{"formula": "Ge", "case": "Hg_Ge, spin magnetic moments of 2 and 1 μB in charge states 0 and -1, respectively", "xc": "DD-r2SCAN", "remark": "the spin is unsure; depends on the cell's size; such values missed their lab check", "PL FWHM (0 K, electron capture, initial charge 0) [eV]": 0.05, "emission FWHM at 0 K for hole capture in charge state -1 [eV]": 0.04}
{"formula": "4H-SiC", "sg": "P63mc", "case": "Os on Si's site, on the hexagonal site of Si, net spin 0 μB at charge 0 and 1 μB at charge -1", "xc": "DFT-r2SCAN", "remark": "such values missed their lab check", "emission FWHM at 0 K for hole capture in charge state -1 [eV]": 0.36}
{"formula": "monoclinic HfO2", "case": "Au_i, spin magnetic moments of 0 and 1 μB in charge states +3 and +2, respectively", "xc": "HISS", "remark": "one charge is never the lowest (negative U); the host also self-traps holes; such values missed their lab check", "emission FWHM at 0 K for hole capture in charge state +2 [eV]": 0.61}
{"formula": "monoclinic ZrO2", "case": "Os_Zr, spin magnetic moments of 2 and 1 μB in charge states 0 and -1, respectively", "xc": "DFT-r2SCAN", "remark": "the host also self-traps holes; such values missed their lab check", "emission FWHM at 0 K for hole capture in charge state -1 [eV]": 0.48}
{"formula": "Si", "case": "H_i-Ge_Si, spin magnetic moments of 0 and 1 μB in charge states +1 and 0, respectively", "xc": "DD-r2SCAN", "remark": "one charge is never the lowest (negative U); such values missed their lab check", "PL FWHM (0 K, electron capture, initial charge +1) [eV]": 0.08, "emission FWHM at 0 K for hole capture in charge state 0 [eV]": 0.09}
{"formula": "alpha-Al2O3", "case": "V_O, spin magnetic moments of 0 and 1 μB in charge states +2 and +1, respectively", "xc": "HISS", "remark": "such values missed their lab check", "PL FWHM (0 K, electron capture, initial charge +2) [eV]": 0.78, "emission FWHM at 0 K for hole capture in charge state +1 [eV]": 0.79}
{"formula": "InGaZnO4", "sg": "P2/m", "case": "N on O's site, with its cations ordered, on the O site with 3 In + 1 Zn neighbours at a mean 2.12 Å, net spin 0 μB at charge +5 and 1 μB at charge +4", "xc": "DFT-r2SCAN", "remark": "it has rearranged away from the named sites; a lower electronic state was found; an unsure charge correction; one charge would lose its carrier to a band; such values missed their lab check", "PL FWHM (0 K, electron capture, initial charge +5) [eV]": 0.53}
{"formula": "beta-Si3N4", "sg": "P6_3/m, no. 176", "case": "Nb_Si, spin magnetic moments of 0 and 1 μB in charge states +1 and 0, respectively", "xc": "DFT-HSE06", "remark": "such values missed their lab check", "PL FWHM (0 K, electron capture, initial charge +1) [eV]": 0.54, "emission FWHM at 0 K for hole capture in charge state 0 [eV]": 0.54}
{"formula": "low quartz (SiO2)", "case": "V_Si, total magnetization (μB): 1 for q = -3, 0 for q = -4, metastable minimum for q = -3", "xc": "DD-r2SCAN", "remark": "an unsure charge correction; such values missed their lab check", "PL FWHM (0 K, electron capture, initial charge -3) [eV]": 0.69, "emission FWHM at 0 K for hole capture in charge state -4 [eV]": 0.68}
{"formula": "sinoite (Si2N2O)", "case": "V_O, spin magnetic moments of 1 and 0 μB in charge states -1 and -2, respectively", "xc": "HISS", "remark": "a lower electronic state was found; such values missed their lab check", "emission FWHM at 0 K for hole capture in charge state -2 [eV]": 0.78}
{"formula": "GaN", "case": "H_i-V_Ga, spin magnetic moments of 1 and 0 μB in charge states -1 and -2, respectively", "xc": "DFT-r2SCAN", "remark": "such values missed their lab check", "PL FWHM (0 K, electron capture, initial charge -1) [eV]": 0.40, "emission FWHM at 0 K for hole capture in charge state -2 [eV]": 0.30}
{"formula": "zinc-blende SiGe", "sg": "F-43m", "case": "Ni on Si's site, an ordered alloy, net spin 1 μB at charge -1 and 2 μB at charge -2", "xc": "DFT-HSE06", "remark": "the spin is unsure; such values missed their lab check", "PL FWHM (0 K, electron capture, initial charge -1) [eV]": 0.09, "emission FWHM at 0 K for hole capture in charge state -2 [eV]": 0.08}
{"formula": "C", "sg": "Fd-3m", "case": "Ru on C's site, net spin 0 μB at charge 0 and 1 μB at charge -1", "xc": "DFT-r2SCAN", "remark": "one charge would lose its carrier to a band; such values missed their lab check", "emission FWHM at 0 K for hole capture in charge state -1 [eV]": 0.25}
{"formula": "monoclinic Ga2O3", "case": "Cr_Ga, Ga site type: 4 × O at mean 1.84 Å, spin polarization 1 μB at q = +2 and 2 μB at q = +1, metastable minimum used for q = +1", "xc": "DFT-HSE06", "remark": "such values missed their lab check", "PL FWHM (0 K, electron capture, initial charge +2) [eV]": 0.62}